Compound & Symmetry & System & Functional & Remark & Result \\
\hline
elemental iron & - & film with its surfaces parallel to the (110) planes, about 11 Å thick, with Rh for the outermost Fe & PBEsol & doubtful & mean nearest-neighbor separation 2.393 Å; separation of the outermost nuclei along the surface normal 9.886 Å; nearest-neighbour separation between a substitutional atom and the host film 2.486 Å \\
tungsten(IV) oxide & R3m & 2D sheet, 2 layers & PBE+D3(BJ) & - & mean nearest-neighbor separation 2.052 Å; separation of the outermost nuclei along the surface normal 7.536 Å; mean interlayer spacing ⟨d⟩ 5.052 Å \\
Sn$_2$GeSSe$_5$ & Cm & 2D sheet, 3 layers & r²SCAN+D3(BJ) & - & mean nearest-neighbor separation 2.587 Å; separation of the outermost nuclei along the surface normal 15.57 Å; mean interlayer spacing ⟨d⟩ 6.184 Å \\
Fe2CoPd & P4/mmm & (110) surface, 3.9 Å film & PBE & - & mean nearest-neighbor separation 2.421 Å; film thickness t from the outermost nuclear positions 1.956 Å; minimum interatomic distance 2.343 Å \\
HgBe$_3$S$_2$Se$_2$ & R3m & (11-20)-oriented surface, 9.1 Å film & PBEsol & - & mean nearest-neighbor separation 2.169 Å; film thickness t from the outermost nuclear positions 8.896 Å; minimum interatomic distance 2.012 Å \\
WMoN & R3m & (11-20) surface, 5.7 Å film & PBEsol & - & mean nearest-neighbor separation 2.009 Å; film thickness t from the outermost nuclear positions 4.409 Å; minimum interatomic distance 1.952 Å \\
ZrAl & P-6m2 & (11-20)-oriented surface, 10.8 Å film & PBE & - & mean nearest-neighbor separation 2.872 Å; film thickness t from the outermost nuclear positions 9.128 Å; minimum interatomic distance 2.772 Å \\
Ta$_6$C$_5$Si & C2/m & (100)-oriented surface, 14.6 Å film & PBE & - & mean nearest-neighbor separation 2.189 Å; film thickness t from the outermost nuclear positions 12.76 Å; minimum interatomic distance 2.084 Å \\
WMo2S6 & Cm & sheet, 1 layer & PBE+D3(BJ) & - & mean nearest-neighbor separation 2.404 Å; separation of the outermost nuclei along the surface normal 3.140 Å; a-axis lattice constant 5.466 Å \\
Ga$_2$CaP$_2$ & P6$_3$/mmc & (11-20)-oriented surface, 5.8 Å film & PBE & - & mean nearest-neighbor separation 2.436 Å; film thickness t from the outermost nuclear positions 4.065 Å; minimum interatomic distance 2.277 Å \\
CuTi$_2$ & I4/mmm & (100)-oriented surface, 4.3 Å film & r2SCAN & - & mean nearest-neighbor separation 2.602 Å; film thickness t from the outermost nuclear positions 3.194 Å; minimum interatomic distance 2.549 Å \\
TiHf$_2$C$_3$ & I4/mmm & (110)-oriented surface, 9.0 Å film & r2SCAN & - & mean nearest-neighbor separation 2.199 Å; film thickness t from the outermost nuclear positions 6.879 Å; minimum interatomic distance 2.092 Å \\
A15 tantalum metal & - & (001)-oriented surface, 3.3 Å film & PBEsol & - & mean nearest-neighbor separation 2.540 Å; film thickness t from the outermost nuclear positions 2.416 Å; minimum interatomic distance 2.416 Å \\
ordered WSe$_{1.5}$S$_{0.5}$ & Cm & 2D sheet, 2 layers & PBE+D3(BJ) & - & mean nearest-neighbor separation 2.470 Å; separation of the outermost nuclei along the surface normal 9.809 Å; mean interlayer spacing ⟨d⟩ 6.359 Å \\
tetragonal WSi2 & I4/mmm & (100) surface, 4.8 Å film & PBE & - & mean nearest-neighbor separation 2.560 Å; film thickness t from the outermost nuclear positions 3.159 Å; minimum interatomic distance 2.549 Å \\
AlNiCoTi & P4mm & (110)-oriented surface, 4.2 Å film & PBE & - & mean nearest-neighbor separation 2.419 Å; film thickness t from the outermost nuclear positions 2.418 Å; minimum interatomic distance 2.357 Å \\